Calculated properties

With r2SCAN+rVV10, we obtain for the reaction N-Zr(C5H5)(NH2)2* + NH3 → N-Zr(NH2)3* + CpH (co-reactant's ligand exchange; following N-H* + ZrCp(NMe2)3 → N-Zr(C5H5)(NMe2)2* + HNMe2 and then N-Zr(C5H5)(NMe2)2* + NH3 → N-Zr(C5H5)(NH2)(NMe2)* + HNMe2 and then N-Zr(C5H5)(NH2)(NMe2)* + NH3 → N-Zr(C5H5)(NH2)2* + HNMe2; the grafted Zr is bonded to one NH of the surface) on NH2/NH-terminated β-Si3N4(0001) (6.0 and 6.0 nm⁻², respectively) (A_cell = 1.50 nm²) a Hirshfeld atomic charge q of the N reaction center at the transition state of -0.34 e, a Hirshfeld atomic charge q of the H reaction center at the transition state of 0.04 e, a top of the slab's occupied states referenced to vacuum after the step once any gaseous product has left of -4.39 eV, an E_LUMO of the reacted slab vs. vacuum (any gas-phase product removed) of -0.77 eV and a μ_after − μ_before for the surface in this step (per cell, outward component, without any gaseous product) of -0.01 e Å.